the gas-phase reaction Al(NH2)2(NMe2) → Al(NH2)2 + NMe2 was studied in PBE0-D3(BJ) (remark: not checked against measurements), where its bond dissociation enthalpy at 298 K equals 363.9 kJ/mol and its reaction entropy at 298 K and 1 bar equals 180 J/(mol K).
Within ωB97M(2)//PBE0-D3(BJ), the gas-phase reaction CH4 → CH3 + H is found to have a bond dissociation enthalpy at 298 K of 440.6 kJ/mol.
Within r²SCAN-D4//PBE0-D3(BJ), the gas-phase reaction SiCl3 → SiCl2 + Cl is found to have a bond dissociation enthalpy at 298 K of 307.1 kJ/mol.
the gas-phase reaction PdBr → Pd + Br was studied in PBE0-D3(BJ) (remark: not checked against measurements), where its bond dissociation enthalpy at 298 K equals 246.4 kJ/mol and its reaction entropy at 298 K and 1 bar equals 80 J/(mol K).
Within CCSD(T)//PBE0-D3(BJ), the gas-phase reaction HfI(OMe)3 → HfI(OMe)2 + OMe (remark: not checked against measurements) is found to have a bond dissociation enthalpy at 298 K of 508.7 kJ/mol.
the gas-phase reaction AsH2(OMe) → AsH2 + OMe was studied in CCSD(T)//PBE0-D3(BJ) (remark: not checked against measurements), where its bond dissociation enthalpy at 298 K equals 278.6 kJ/mol.
Within PBE0-D3(BJ), the gas-phase reaction S(OMe)2 → S(OMe) + OMe (remark: not checked against measurements) is found to have a bond dissociation enthalpy at 298 K of 249.9 kJ/mol and a reaction entropy at 298 K and 1 bar of 173 J/(mol K).
Within r²SCAN-D4//PBE0-D3(BJ), the gas-phase reaction SiH2(C2H4) → SiH2 + C2H4 (remark: not checked against measurements) is found to have a bond dissociation enthalpy at 298 K of 220.8 kJ/mol.
the gas-phase reaction SbH2(SH) → SbH2 + SH was studied in PBE0-D3(BJ) (remark: not checked against measurements), where its bond dissociation enthalpy at 298 K equals 251.2 kJ/mol and its reaction entropy at 298 K and 1 bar equals 137 J/(mol K).
Within ωB97M-V//PBE0-D3(BJ), the gas-phase reaction AsCl2(NHMe) → AsCl2 + NHMe (remark: not checked against measurements) is found to have a bond dissociation enthalpy at 298 K of 269.9 kJ/mol, a Gibbs energy of reaction at 298 K and 1 bar of 218 kJ/mol, a Gibbs energy of reaction at 500 K and 1 bar of 182 kJ/mol and a Gibbs energy of reaction at 700 K and 1 bar of 147 kJ/mol.
the gas-phase reaction Zr(vinyl)(NMe2)3 → Zr(NMe2)3 + vinyl was studied in CCSD(T)//PBE0-D3(BJ) (remark: not checked against measurements), where its bond dissociation enthalpy at 298 K equals 346.9 kJ/mol.
the gas-phase reaction AlCl2(OMe) → AlCl(OMe) + Cl was studied in ωB97M-V//PBE0-D3(BJ) (remark: not checked against measurements), where its bond dissociation enthalpy at 298 K equals 497.4 kJ/mol, its Gibbs energy of reaction at 298 K and 1 bar equals 457 kJ/mol, its Gibbs energy of reaction at 500 K and 1 bar equals 430 kJ/mol and its Gibbs energy of reaction at 700 K and 1 bar equals 402 kJ/mol.
the gas-phase reaction GeMeCl3 → GeMeCl2 + Cl was studied in r²SCAN-D4//PBE0-D3(BJ), where its bond dissociation enthalpy at 298 K equals 384.4 kJ/mol.
Within PBE0-D3(BJ), the gas-phase reaction SnF4(CO) → SnF4 + CO (remark: not checked against measurements) is found to have a bond dissociation enthalpy at 298 K of 24.5 kJ/mol and a reaction entropy at 298 K and 1 bar of 121 J/(mol K).
Within ωB97M-V//PBE0-D3(BJ), the gas-phase reaction BMe2(NHtBu) → BMe2 + NHtBu (remark: not checked against measurements) is found to have a bond dissociation enthalpy at 298 K of 542.7 kJ/mol, a Gibbs energy of reaction at 298 K and 1 bar of 483 kJ/mol, a Gibbs energy of reaction at 500 K and 1 bar of 441 kJ/mol and a Gibbs energy of reaction at 700 K and 1 bar of 399 kJ/mol.
Within ωB97M(2)//PBE0-D3(BJ), the gas-phase reaction MoF(OH)4 → Mo(OH)4 + F is found to have a bond dissociation enthalpy at 298 K of 455.1 kJ/mol.
the gas-phase reaction OsO3 → OsO2 + O was studied in CCSD(T)//PBE0-D3(BJ) (remark: not checked against measurements; a large T1 diagnostic), where its bond dissociation enthalpy at 298 K equals 598.9 kJ/mol.
Within ωB97M(2)//PBE0-D3(BJ), the gas-phase reaction GeH2(NMe2)2 → GeH2(NMe2) + NMe2 (remark: not checked against measurements) is found to have a bond dissociation enthalpy at 298 K of 302.7 kJ/mol.
the gas-phase reaction CF2Cl2 → CFCl2 + F was studied in r²SCAN-D4//PBE0-D3(BJ), where its bond dissociation enthalpy at 298 K equals 462.3 kJ/mol.
Within ωB97M-V//PBE0-D3(BJ), the gas-phase reaction SiH3Br → SiH3 + Br is found to have a bond dissociation enthalpy at 298 K of 381.1 kJ/mol, a Gibbs energy of reaction at 298 K and 1 bar of 342 kJ/mol, a Gibbs energy of reaction at 500 K and 1 bar of 316 kJ/mol and a Gibbs energy of reaction at 700 K and 1 bar of 290 kJ/mol.
the gas-phase reaction MgCp2(PMe3) → MgCp2 + PMe3 was studied in CCSD(T)//PBE0-D3(BJ) (remark: not checked against measurements), where its bond dissociation enthalpy at 298 K equals 27.4 kJ/mol.
the gas-phase reaction Cr(CO)5(OH2) → Cr(CO)4(OH2) + CO was studied in r²SCAN-D4//PBE0-D3(BJ) (remark: this method missed its lab check; a structure keeps a stray imaginary mode), where its bond dissociation enthalpy at 298 K equals 152.4 kJ/mol.
Within PBE0-D3(BJ), the gas-phase reaction ZnCl2(NH3) → ZnCl2 + NH3 (remark: not checked against measurements) is found to have a bond dissociation enthalpy at 298 K of 84.4 kJ/mol and a reaction entropy at 298 K and 1 bar of 98 J/(mol K).
the gas-phase reaction BCl2(NiPr2) → BCl2 + NiPr2 was studied in CCSD(T)//PBE0-D3(BJ) (remark: not checked against measurements), where its bond dissociation enthalpy at 298 K equals 508.4 kJ/mol.
the gas-phase reaction AlMeCl2(OH2) → AlMeCl2 + H2O was studied in PBE0-D3(BJ) (remark: this method missed its lab check), where its bond dissociation enthalpy at 298 K equals 97.6 kJ/mol and its reaction entropy at 298 K and 1 bar equals 138 J/(mol K).
Within CCSD(T)//PBE0-D3(BJ), the gas-phase reaction GeMe(OH)3 → GeMe(OH)2 + OH (remark: not checked against measurements) is found to have a bond dissociation enthalpy at 298 K of 453.5 kJ/mol.
the gas-phase reaction GaMe2Et → GaMeEt + Me was studied in CCSD(T)//PBE0-D3(BJ) (remark: not checked against measurements), where its bond dissociation enthalpy at 298 K equals 318.0 kJ/mol.
Within PBE0-D3(BJ), the gas-phase reaction AlCl(OiPr)2 → AlCl(OiPr) + OiPr (remark: not checked against measurements) is found to have a bond dissociation enthalpy at 298 K of 452.4 kJ/mol and a reaction entropy at 298 K and 1 bar of 195 J/(mol K).
the gas-phase reaction Sc(triaz)3 → Sc(triaz)2 + triaz (triaz: 1,3-diisopropyltriazenido) was studied in ωB97M-V//PBE0-D3(BJ) (remark: not checked against measurements; the functionals disagree widely), where its bond dissociation enthalpy at 298 K equals 475.1 kJ/mol, its Gibbs energy of reaction at 298 K and 1 bar equals 392 kJ/mol, its Gibbs energy of reaction at 500 K and 1 bar equals 333 kJ/mol and its Gibbs energy of reaction at 700 K and 1 bar equals 275 kJ/mol.
Within ωB97M(2)//PBE0-D3(BJ), the gas-phase reaction AgCl(C2H4) → AgCl + C2H4 (remark: not checked against measurements) is found to have a bond dissociation enthalpy at 298 K of 116.5 kJ/mol.
the gas-phase reaction PtF3 → PtF2 + F was studied in r²SCAN-D4//PBE0-D3(BJ) (remark: not checked against measurements; spin-orbit coupling is treated only roughly), where its bond dissociation enthalpy at 298 K equals 235.5 kJ/mol.
Within PBE0-D3(BJ), the gas-phase reaction InCl3(NH2Me) → InCl3 + MeNH2 (remark: this method missed its lab check) is found to have a bond dissociation enthalpy at 298 K of 133.4 kJ/mol and a reaction entropy at 298 K and 1 bar of 148 J/(mol K).